Simulation summary

An O atom (bonded to 1 Ga and 2 Zn; 3.07 Å from the defect) at an O vacancy (charge 0; the missing O was bonded to 1 Ga and 3 Zn; nearest metals Ga at 1.6 Å, Zn at 1.7 Å, Zn at 2.5 Å, Zn at 2.6 Å and Zn at 3.7 Å) in InGaZnO4 (amorphous, low density, 5.24 g/cm³) was studied in HSE06 on r2SCAN geometries (remark: such values missed their lab check; a learned potential made the glass), where its nuclear quadrupole coupling constant C_Q of ¹⁷O equals 5.55 MHz.